DFT results

r2SCAN meta-GGA predicts that the (001) face of BaMg3Ga (#107) (slab: large) has a r²SCAN adsorption energy of O of -2.30 eV.

r2SCAN meta-GGA gives Co3Be5 (Im-3m) (slab: large) a r²SCAN adsorption energy of O of -1.727 eV.

r2SCAN meta-GGA gives the (010) surface of Hf3GeN (Cmcm) (slab: large) a r²SCAN adsorption energy of O of -3.379 eV.

r2SCAN meta-GGA predicts that the (013) surface of FeNi2 (Immm) (slab: large) has a r²SCAN adsorption energy of O of -0.472 eV.